DFT results

orthorhombic GeS in Pnma, sheet, 3 layers by rev-vdW-DF2 → cleavage energy Ecl 0.5 J m⁻²
Cd2AsPSe6 in R3, sheet, 4 layers by MACE-MPA-0+D3(BJ) (machine-learned potential) → cleavage energy Ecl 0.4 J m⁻²
tantalum tungsten sulfide TaWS₄ in Cm, atomically thin sheet, 1-layer slab by rev-vdW-DF2 → cleavage energy Ecl 0.5 J m⁻²
SnSSe in P3̄m1, atomically thin sheet, 3-layer stack by DFT-LDA → cleavage energy Ecl 0.2 J m⁻²
beta-gallium(II) sulfide, atomically thin sheet, 4-layer stack by PBE+D3(BJ) → cleavage energy Ecl 0.3 J m⁻²
Bi₃SbTe₆ in Cm, atomically thin sheet, 1-layer slab by PBE+D3(BJ) → cleavage energy Ecl 0.4 J m⁻²
rhombohedral CrCl3 in R-3, sheet, 1 layer by DFT-LDA → cleavage energy Ecl 0.2 J m⁻²
PtPdS4 in P2/m, sheet, 1 layer by rev-vdW-DF2 → cleavage energy Ecl 0.4 J m⁻²
3R-tungsten disulphide, atomically thin sheet, 1-layer slab by PBE+D3(BJ) → cleavage energy Ecl 0.5 J m⁻²
FePSe₃ in R3̄, atomically thin sheet, 2-layer stack by PBE+D3(BJ) (remark: doubtful) → cleavage energy Ecl 0.4 J m⁻²
Sn2S3Se in Cm, sheet, 3 layers by r²SCAN+D3(BJ) → cleavage energy Ecl 0.3 J m⁻²
HfNCl in Pmmn, sheet, 1 layer by PBE+D3(BJ) → cleavage energy Ecl 0.2 J m⁻²
NbSnS₃Se in Cm, atomically thin sheet, 2-layer stack by r²SCAN+D3(BJ) → cleavage energy Ecl 0.3 J m⁻²
ScSb₃SeTe₅ in Cm, atomically thin sheet, 1-layer slab by SevenNet-0+D3(BJ) (machine-learned potential) → cleavage energy Ecl 0.4 J m⁻²
titanium tin sulfide TiSnS₄ in Cm, atomically thin sheet, 3-layer stack by PBE+D3(BJ) → cleavage energy Ecl 0.4 J m⁻²
BiSbSe₂Te in R3m, atomically thin sheet, 3-layer stack by optB88-vdW → cleavage energy Ecl 0.4 J m⁻²
indium gallium selenide InGaSe₂ in R3m, atomically thin sheet, 1-layer slab by PET-OMAD-S+D3(BJ) (machine-learned potential) → cleavage energy Ecl 0.5 J m⁻²
bismuth(III) telluride (Bi₂Te₃) in R3̄m, atomically thin sheet, 1-layer slab by DFT-LDA → cleavage energy Ecl 0.3 J m⁻²
In₂SeS in P3m1, atomically thin sheet, 1-layer slab by PBE+D3(BJ) → cleavage energy Ecl 0.3 J m⁻²
CdZnCl₂Br₂ in Cm, atomically thin sheet, 1-layer slab by DFT-LDA → cleavage energy Ecl 0.1 J m⁻²
SnGeBr2I2 in P2/m, sheet, 2 layers by rVV10 → cleavage energy Ecl 0.3 J m⁻²
Hf₄S₅Se₃ in Cm, atomically thin sheet, 2-layer stack by MACE-MPA-0+D3(BJ) (machine-learned potential) → cleavage energy Ecl 0.4 J m⁻²
Sb2SeTe2 in R3m, sheet, 1 layer by r²SCAN+D3(BJ) → cleavage energy Ecl 0.4 J m⁻²
HfZrS₂Se₂ in Cm, atomically thin sheet, 1-layer slab by optB88-vdW → cleavage energy Ecl 0.4 J m⁻²